{"compound": "ordered In₁.₅Al₀.₅O₃", "space_group": "R3̄", "method": "r2SCAN", "remark": "doubtful", "direction-averaged hole mass m_h (harmonic mean) [m0]": 4.058}